Calculated properties

With harmonic transition-state theory on rev-vdW-DF2, we obtain for the TiSi₂(131) surface step SiFI₃(ad) → SiI₃(ad) + F(ad) (Strukturbericht C54, Si/Ti-terminated, cell edges a < b < c) (remark: this method missed its lab check on barriers; an adsorbate has partly split; close to its periodic image, so may depend on the cell's size; the path may rise further; it probably has a faster way to split; only an estimate, as no saddle converged) a log₁₀ of the forward rate constant kf (s⁻¹) at 200 °C of 5.7, a log₁₀ of the forward rate constant kf (s⁻¹) at 300 °C of 6.9 and a log₁₀ of the forward rate constant kf (s⁻¹) at 400 °C of 7.7. Calculations on an O atom (neighbours Ga at 1.94 Å (which has 4 O), Zn at 1.99 Å (4 O), Zn at 2.04 Å (3 O), Ga at 2.10 Å (5 O); 2.61 Å from the defect) at interstitial H (charge -1; as H on metal; nearest metals Zn at 1.6 Å, Zn at 1.7 Å, Ga at 2.5 Å, Zn at 2.9 Å and Zn at 2.9 Å) in amorphous Ga-Zn-O with Ga:Zn = 1:2 with r2SCAN ΔSCF (remark: not checked against measurements; a learned potential made the glass; usually not the lowest form at this charge; includes a lasting rearrangement of the glass; without the cell's charged background, about 0.2 eV higher per unit of positive charge) yield an O 1s XPS binding energy shift vs. the mean over O atoms in the defect-free film of 0.30 eV. With transition-state theory on rev-vdW-DF2//r2SCAN+rVV10, we obtain for the reaction CH3* + H* → CH4(g) (recombinative desorption) at two bonded surface atoms (In-CH3 and P-H) on otherwise clean InP(110) (1.47 nm² cell) (remark: r2SCAN+rVV10 missed its lab check on barriers; a higher saddle may lie on the way) a log10 of the rate constant in s⁻¹ at 400 °C of 0.7, a log10 of the rate constant in s⁻¹ at 550 °C of 3.0 and a log10 of the rate constant in s⁻¹ at 700 °C of 4.6. With r2SCAN, we obtain for SnO₂ (tetragonal, P42/mnm) with 3.12% Se occupancy of the O site (1.7×10²¹ cm⁻³) (periodic array of neutral dopants, undoped r2SCAN lattice, site symmetry m, no SOC) (remark: not checked against measurements; another form is close in energy, and other methods may prefer it) a calculated ⟨E⟩ − E_VBM of the Se p gap level of 0.74 eV, a calculated selenium p gap-level bottom, from the VBM of 0.70 eV, a calculated upper edge of the Se p gap level relative to the VBM of 0.78 eV, an electron occupancy of the Se p-derived defect level in the gap of 100 % and a Se localization of the in-gap Se-p level of 44 %. With HSE06 ΔSCF on r2SCAN+rVV10 geometries, we obtain for a surface C atom (bonded to 3 C, and to O of the adsorbate; 0.1 Å above the adsorbate-free surface's top heavy atom) beside intact adsorbed acetic acid on unpassivated diamond (100) 2×1 with symmetric dimers (coverage = 0.99/nm2) (remark: a lower magnetic state wasn't used; at best metastable, as a reacted form is lower) a C 1s core ionization energy (relative to the vacuum level of the surface with no adsorbate, calibrated using one experimental peak) of 291.66 eV and a C 1s binding energy shift relative to the substrate peak of 0.66 eV. Calculations on an ordered alloy with Pd substituting for 1 of 16 Cu atoms in copper (Fm3̄m) (neutral Cu₁₅Pd cell of space group Im-3m, uniaxial tension along [110], other stress components relaxed) with r2SCAN yield a d(Cu–Cu) (most elongated Cu–Cu bond, tensile strain ε = 0%) of 2.512 Å, a d(Cu–Cu) (most elongated Cu–Cu bond, tensile strain ε = 1%) of 2.542 Å, a d(Cu–Cu) (most elongated Cu–Cu bond, tensile strain ε = 2.5%) of 2.588 Å, a d(Cu–Cu) (most elongated Cu–Cu bond, tensile strain ε = 5%) of 2.666 Å, a d(Cu–Cu) (most elongated Cu–Cu bond, tensile strain ε = 6.2%) of 2.706 Å and a d(Cu–Cu) (most elongated Cu–Cu bond, tensile strain ε = 7.5%) of 2.747 Å. Calculations on an O atom (bonded to 3 In and 1 Zn; 3.45 Å from the defect) at an O vacancy (charge +2; the missing O was bonded to 1 In and 2 Ga; nearest metals Ga at 2.2 Å, In at 2.2 Å, Ga at 2.8 Å, Zn at 3.0 Å and In at 3.1 Å) in amorphous In-Ga-Zn oxide (In:Ga:Zn = 2:3:1) with LAK on r2SCAN geometries (remark: such values missed their lab check; a learned potential made the glass) yield a ¹⁷O quadrupolar coupling constant C_Q of -2.03 MHz. Calculations on polar orthorhombic (Pca21) ZrO2 with Ce on 12.5% of the cation sites ((001) film at 0% biaxial strain, one quasi-random Zr28Ce4O64 cell, uniform polarization reversal with the polar and spacer layers swapping roles) with r2SCAN+rVV10 (remark: this method missed its lab check; real films switch at far lower fields) yield a forward intrinsic coercive field (maximum-slope estimate from the switching path) of 6.8 MV/cm and an intrinsic coercive field from the maximum slope of the switching path, backward of 6.0 MV/cm. With r2SCAN, we obtain for the Sc_Ce-V_O associate in cubic ceric oxide (defect charge of +1) (remark: such values missed their lab check, which had only other elements) an initial-state contribution to the Ce 3d XPS binding-energy shift from the pristine crystal, averaged over 3 atoms 3.1 Å from the defect centre of -0.03 eV, a defect-induced change in the 3d binding energy of one cerium atom 4.7 Å from the center of the defect (initial-state model, relative to the perfect crystal) of 0.04 eV, a defect-induced change in the 3d binding energy of one cerium atom 4.8 Å from the center of the defect (initial-state model, relative to the perfect crystal) of 0.05 eV, an initial-state contribution to the Ce 3d XPS binding-energy shift from the pristine crystal, averaged over 3 atoms 4.9 Å from the defect centre of 0.19 eV, a defect-induced change in the 3d binding energy of one cerium atom 5.6 Å from the center of the defect (initial-state model, relative to the perfect crystal) of 0.16 eV and a defect-induced change in the 3d binding energy of one cerium atom 5.7 Å from the center of the defect (initial-state model, relative to the perfect crystal) of 0.18 eV. Calculations on a suspended (100)-oriented film, 1.06 nm in thickness, of cubic titanium(III) nitride (Fm3̄m) (5 atomic layers thick, top surface covered by an ordered fluorine overlayer at 5.6 atoms nm⁻², T = 300 K, current ∥ [001]) with r2SCAN (remark: not checked against measurements) yield a width-normalised Sharvin conductance GSh/W of 13.7 G₀/nm, a ballistic conductance per unit cross-sectional area of 1.00 ×10¹⁵ S/m², a ballistic conductance per area normalized to the bulk value of 0.893, a fraction of bulk conductivity at the same constant scattering time of 0.785 and a ballistic conductance relative to the clean film along the same crystal direction of 0.852. Calculations on Pb_Ti in tausonite (strontium titanium trioxide) with DD-RSH-CAM (remark: this charge state isn't settled) yield a nearest-neighbour Pb–O distance, charge state +2 of 2.00 Å, a Pb displacement from the ideal lattice site, charge state +2 of 0.22 Å, a nearest-neighbour Pb–O distance, charge state +1 of 2.07 Å, a Pb displacement from the ideal lattice site, charge state +1 of 0.03 Å, a nearest-neighbour Pb–O distance, charge state 0 of 2.07 Å and a Pb displacement from the ideal lattice site, charge state 0 of 0.00 Å. With PBEsol on HSE06 geometries, we obtain for interstitial C (charge +1; spin moment 1 μB; 0.9 Å into the 4H-SiC from the interface; nearest its centre are C at 0.0 Å, C at 1.5 Å and C at 1.5 Å) in a stack of SiO₂ layer on the 4H-SiC(11̄00) surface (remark: atoms' shifts narrowly missed their lab check; one small model of the interface; includes a wider rearrangement of the stack; atoms move off their sites) an initial-state contribution to the defect-induced C 1s binding-energy shift ΔEB of an individual atom 1.5 Å from the defect center (algebraically 3rd highest of 3 distinct shifts at that distance) of 0.10 eV, a defect-induced ΔEB(C 1s) (initial state, one atom 1.5 Å from the defect center, 2nd highest of 3 distinct values there) of 1.43 eV, a defect-induced initial-state C 1s binding-energy shift for one atom 1.5 Å from the defect center (highest value among 3 site types at that distance) of 1.62 eV, an initial-state Si 2p XPS shift produced by the defect at a single atomic site 2.5 Å from its center of 1.18 eV, an initial-state O 1s XPS shift produced by the defect at a single atomic site 2.6 Å from its center of 0.86 eV and a defect-induced Si 2p core-level binding energy shift (initial-state approximation, mean of 2 atoms at 2.6 Å from the defect centre) of 0.55 eV. With HSE06 (relaxed in HSE06), we obtain for an interstitial N2 molecule in amorphous Ga-Zn oxide (Ga:Zn = 1:1) (at a site beside a void where it rests at charge 0 as an N2 molecule, with N bonded to Zn at 2.33 Å, and N bonded to no metal, Fermi level at the conduction band minimum, against N2 gas) (remark: a learned potential made the glass; not checked against measurements; without dispersion; one site in one model) a formation energy at charge 0 of 1.17 eV. With LAK on r2SCAN geometries, we obtain for an O atom (bonded to 1 In and 2 Zn; 3.46 Å from the defect) at interstitial H (charge -1; as a hydroxyl; nearest metals Zn at 2.6 Å, Zn at 2.7 Å, Ga at 2.7 Å, In at 2.8 Å and Ga at 2.9 Å) in amorphous In-Ga-Zn-O (In:Ga:Zn = 1:3:2) (remark: such values missed their lab check; a learned potential made the glass; metals trap two of the electrons, and in HSE06 such forms are almost never as stable as charge +1) a ¹⁷O quadrupolar coupling constant C_Q of 4.68 MHz. Calculations on an In atom (bonded to 6 O; 3.93 Å from the defect) at an O vacancy with one H 2.3 Å away (charge -1; as H on metal; the missing O was bonded to 1 In and 3 Zn; the metals nearest to the vacant site are In at 1.5 Å, Zn at 1.7 Å, Zn at 1.9 Å, Zn at 2.4 Å and Zn at 3.4 Å) in amorphous In-Zn-O with In:Zn = 1:1 with r2SCAN (remark: not checked against measurements; a learned potential made the glass; it may ionize in a larger cell; metals trap two of the electrons, and in HSE06 such forms are almost never as stable as charge +1; without the cell's charged background, about 0.2 eV higher per unit of positive charge; with the core hole its sign may differ) yield an In 1s BE shift (initial state only) vs. mean In BE of the defect-free film of 0.09 eV and an initial-state In 1s core-level shift (CLS) from the same atom's binding energy in the pristine structure of -0.01 eV. With PBEsol, we obtain for Znᵢ in cubic calcium difluoride (Fm3̄m) (lowest-energy structure on the migration pathway) (remark: a rival form or path lies close; not checked against measurements) an isotropic elastic dipole in charge state +2 with the Fermi level at the VBM (positive for lattice expansion) of 9.0 eV. With r2SCAN, we obtain for the oxygen vacancy with an added hydrogen atom near the interface of monoclinic HfO₂(001) deposited on amorphous SiO₂ (0.8 Å inside the m-HfO₂ layer, measured from interface 2) (remark: one site in one model; the defect moves or rebonds away from this site; not checked against measurements) a passivation reaction energy (negative if exothermic) exchanging atoms with H2 molecules (Fermi level at mid-gap of monoclinic HfO2) of 0.01 eV. With r2SCAN+rVV10, we obtain for atomic nitrogen on the bare Ru(101̄0) surface (adsorbate loading of 1.09 per nm²) (remark: this method missed its lab check) an adsorbate binding energy Eb (more negative = stronger binding) of -5.64 eV and an adsorption energy relative to ½ N₂ of -0.85 eV. Calculations on the band of the Hf-O stretch of O bonded to Ga and Hf (mixed with the Ga-O stretch of O bonded to Ga and Hf; one mode per cell) at the reacting site after the step Ga-O-H* + HfCl4 → Ga-O-HfCl3* + HCl (earlier: GaMe3 binds at O-H and loses Me as CH4, then H2O replaces the grafted group's Me with OH, releasing CH4 (twice)) on hydroxylated (101) face of α-cristobalite SiO₂ with 4.9 OH nm⁻² present as single silanols (cell covering 1.6 square nanometres) with PBEsol (remark: another conformer than in r2SCAN+rVV10; the product may have lower forms) yield a bond length averaged over the stretching bonds of 1.887 Å. With HSE06 on r2SCAN geometries, we obtain for an O atom (bonded to 3 In; to 4 In without the defect; 2.52 Å from the defect) at interstitial H (charge -1; as H on metal; nearest metals In at 1.8 Å, In at 1.9 Å, In at 2.9 Å, In at 3.0 Å and Ga at 3.7 Å) in amorphous In-Ga-O with In:Ga = 2:1 (remark: such values missed their lab check; a learned potential made the glass; usually not the lowest form at this charge) a ¹⁷O quadrupolar coupling constant C_Q of 3.15 MHz. Calculations on In on Zn's site next to Li on Zn's site in wurtzite ZnO (P63mc) (charge 0, atom: In with 4 O at 2.02 to 2.10 Å, part of the defect) with r2SCAN yield a ground-state partial charge on indium from Bader analysis of 1.80 e. With rev-vdW-DF2, we obtain for CF₂CCHC(CF₂)O on Al/Cu-terminated θ-CuAl₂(101) a q_ads (Bader) of -2.35 e, a Δφ on adsorption at 1.88 nm² per adsorbate of 0.19 eV and a top harmonic vibrational frequency of the adsorbed species of 3095 cm^-1. With ωB97X-D3(BJ), we obtain for the reaction of In(CH₃)₃ with CH₃SH to form In(CH₃S)(CH₃)₂ and CH₄ in the gas phase a 298 K reaction entropy at 1 bar of -29.1 J/(mol K) and a zero-point vibrational energy contribution to the heat of reaction of 7.7 kJ mol⁻¹. With r2SCAN+rVV10//rev-vdW-DF2, we obtain for the reaction ZrCpCl3(g) + 7 Al(C2H5)3(g) → ZrAl3(s) + Al(C2H5)2Cp(g) + 3 AlCl(g) + 19 C2H4(g) + 19/2 H2(g) (remark: this method missed its lab check, putting depositions too far uphill) an electronic contribution to the reaction energy of 24.61 eV, a ΔG at 200 °C with each gas at 1 bar of 6.69 eV, a ΔG at 300 °C with each gas at 1 bar of 3.54 eV and a ΔG at 400 °C with each gas at 1 bar of 0.42 eV.